{"compound": "a-In–Ga–Zn–O with cation ratio In:Ga:Zn = 1:1:4", "system": "Ga atom (bonded to 4 O; 2.74 Å from the defect) at an O vacancy with one H 3.4 Å away (charge -1; as H on metal; the missing O was bonded to 1 Ga and 2 Zn; the metals nearest to the vacant site are Zn at 1.6 Å, Zn at 1.7 Å, Zn at 2.1 Å, Zn at 2.2 Å and Zn at 3.3 Å)", "method": "r2SCAN meta-GGA", "remark": "such values missed their lab check; a learned potential made the glass; it may ionize in a larger cell; metals trap two of the electrons, and in HSE06 such forms are almost never as stable as charge +1; includes a lasting rearrangement of the glass", "⁷¹Ga C_Q [MHz]": 8.8, "EFG asymmetry parameter η": 0.72}
{"compound": "(100) surface of HfF4", "system": "ligand transfer F* + Sn(CH3)4 → CH3* + SnF(CH3)3, which hands CH3 to a top Hf atom (originally bonded to 6 F), 1.52 nm² surface cell", "method": "ωB97M-V//r²SCAN+rVV10", "remark": "r2SCAN+rVV10 missed its lab check on barriers", "E(TS) − E(adsorbed state) [eV]": 0.56, "transition state energy with respect to the separated reactants [eV]": 0.01, "backward barrier from the adsorbed product state [eV]": 0.68}